Calculated properties

[ωB97M-V//ωB97X-D3(BJ)] gas-phase dissociative ionization e⁻ + SiMe2(SiMe3) → SiMe(SiMe3) + CH3⁺ + 2 e⁻ (remark: not checked against measurements): thermochemical reaction threshold ΔE(0 K) = 12.58 eV
[r²SCAN-D4//ωB97X-D3(BJ)] the gas-phase dissociative electron attachment e⁻ + GeH(OMe)3 → GeH(OMe)2⁻ + OCH3 (remark: not checked against measurements): thermochemical reaction threshold ΔE(0 K) = 1.57 eV
[r²SCAN-D4//ωB97X-D3(BJ)] gas-phase dissociative electron attachment e⁻ + GeH(OMe) → GeH⁻ + OCH3 (remark: not checked against measurements): thermochemical reaction threshold ΔE(0 K) = 2.27 eV
[B2GP-PLYP-D3(BJ)//ωB97X-D3(BJ)] gas-phase ion-pair formation e⁻ + SnH2(tBu) → SnH(tBu)⁺ + H⁻ + e⁻ (remark: not checked against measurements): thermochemical reaction threshold ΔE(0 K) = 8.81 eV
[CCSD(T)//ωB97X-D3(BJ)] electron-impact cracking of Al(O2CH)2 gas to Al(O2CH)⁺ + O2CH + 2e⁻ (remark: not checked against measurements): thermochemical reaction threshold ΔE(0 K) = 12.29 eV
[r²SCAN-D4//ωB97X-D3(BJ)] the gas-phase dissociative ionization e⁻ + SnMe(OMe)3 → Sn(OMe)3 + CH3⁺ + 2 e⁻ (remark: not checked against measurements): thermochemical reaction threshold ΔE(0 K) = 12.63 eV
[CCSD(T)//ωB97X-D3(BJ)] gas-phase dissociative electron attachment e⁻ + AlMe(OMe)2 → AlMe(OMe)⁻ + OCH3 (remark: not checked against measurements): thermochemical reaction threshold ΔE(0 K) = 3.84 eV
[PBE0-D3(BJ)//ωB97X-D3(BJ)] gas-phase dissociative ionization e⁻ + MePO3H2 → PO(OH)2 + CH3⁺ + 2 e⁻, parent molecule: methylphosphonic acid (remark: not checked against measurements): thermochemical reaction threshold ΔE(0 K) = 13.85 eV